Computed values

| Crystal | Space group | System | Functional | Remark | Substitution energy [eV] |
|---|---|---|---|---|---|
| AlBaCuZn | No. 160 | Ge substituting for Al, sublattice concentration 1/8 | PET-MAD-S 1.6 (machine-learned potential) | - | -0.21 |
| cubic Laves phase Co$_{2}$Nb | - | Pb substituting for Nb, sublattice concentration 1/8 | OFR2 | - | 1.50 |
| Pt$_{3}$TaTi$_{2}$ | No. 74 | Nb substituting for Ti (next to 8 Pt, 2 Ta and 2 Ti), sublattice concentration 1/12 | PBEsol | - | 0.51 |
| MoS$_{6}$Se$_{2}$Ta$_{3}$ | No. 44 | Sb substituting for S (site 2 of 3), sublattice concentration 1/12 | r2SCAN+SOC | doubtful: it includes the strain energy of another functional's geometry | 2.73 |